At the DFT (PBEsol) level, Nb4B2SnS (P-6m2) shows a bulk modulus B_0 of 180 GPa. According to SOGGA11, PbSn3Se3S (Amm2) has a bulk modulus B_0 of 64 GPa. According to HSE06 hybrid DFT, La3P2S (Immm) has a bulk modulus B_0 of 81 GPa. At the DFT (PBEsol) level, Zr3C2N (I4/mmm) shows a bulk modulus B_0 of 248 GPa. At the PET-OMAD-S (machine-learned potential) level, RuAgCu2 (Pmm2) shows a bulk modulus B_0 of 176 GPa. According to HSE12s, Ca4Sc6O13 (I-43m) has a bulk modulus B_0 of 79 GPa. According to PET-OMat-S (machine-learned potential), CaCu2Sn (P4/mmm) has a bulk modulus B_0 of 58 GPa. At the DFT (PBEsol) level, Ag2CuPS4 (I-4) shows a bulk modulus B_0 of 76 GPa. At the SevenNet-0 (machine-learned potential) level, MnW3V8 (P-4m2) shows a bulk modulus B_0 of 214 GPa. At the PET-OMat-S (machine-learned potential) level, TiSi2C3 (P3m1) shows a bulk modulus B_0 of 184 GPa. According to PET-MAD-S 1.6 (machine-learned potential), SrCaNCl (R-3m) has a bulk modulus B_0 of 55 GPa. According to r2SCAN meta-GGA, LiGaSTe (Cc) has a bulk modulus B_0 of 37 GPa. At the MACE-MPA-0+D3(BJ) (machine-learned potential) level, Y2SSeH2 (P-3m1) shows a bulk modulus B_0 of 99 GPa. At the PET-OMAD-S (machine-learned potential) level, GaAsO4 (C2221) shows a bulk modulus B_0 of 17 GPa. At the DFT (PBEsol) level, CdHf3N4 (Pm-3m) shows a bulk modulus B_0 of 259 GPa. At the HSE06 hybrid DFT level, Cu2GeSTe2 (Imm2) shows a bulk modulus B_0 of 59 GPa. According to HISS, LiMgIrSn (F-43m) has a bulk modulus B_0 of 118 GPa. According to PET-MAD-S 1.6 (machine-learned potential), AlPbP (P3m1) has a bulk modulus B_0 of 56 GPa. At the N12 level, CoGeSi (F-43m) shows a bulk modulus B_0 of 163 GPa. At the optPBE-vdW level, ZrFeNiSi2 (I-4m2) shows a bulk modulus B_0 of 173 GPa. According to PET-OMat-S (machine-learned potential), CrFePd8Au2 (Fmmm) (remark: not the ground state) has a bulk modulus B_0 of 134 GPa. According to PET-OMAD-S (machine-learned potential), LiPdIn2 (Fm-3m) has a bulk modulus B_0 of 78 GPa. According to DFT (PBEsol), BaIr2Pd (R3m) has a bulk modulus B_0 of 92 GPa. According to DFT (PBEsol), Cd4SO3 (Cm) (remark: doubtful) has a bulk modulus B_0 of 47 GPa. According to HSE06 hybrid DFT, Ta2AuAl (P4/mmm) has a bulk modulus B_0 of 188 GPa. At the SevenNet-l3i5 (machine-learned potential) level, CaRu2O6 (P-31m) shows a bulk modulus B_0 of 89 GPa. At the r2SCAN meta-GGA level, BaMgSO (Cmcm) shows a bulk modulus B_0 of 60 GPa. At the PET-OMAD-S (machine-learned potential) level, Hg5S4Te (I-4m2) shows a bulk modulus B_0 of 53 GPa. According to DFT (PBEsol), Ag2SiSe2Te (Cmc21) has a bulk modulus B_0 of 54 GPa. At the rVV10 level, Hf2Sn2Se5S3 (Cm) shows a bulk modulus B_0 of 34 GPa. At the MACE-MPA-0 (machine-learned potential) level, TiTa2NbC2 (Pm) (remark: doubtful: the cell is unstable against strain in DFT) shows a bulk modulus B_0 of 226 GPa. At the CAM-B3LYP level, Ba3MgCd2O6 (C2) shows a bulk modulus B_0 of 79 GPa.